At the DFT-LDA level, Hf3ZrTi5 (P-62m) shows a formation energy from the elements of 0.0 eV atom⁻¹.
At the r2SCAN meta-GGA level, YCuMg3S5 (Pnnm) shows a formation energy from the elements of -1.6 eV atom⁻¹.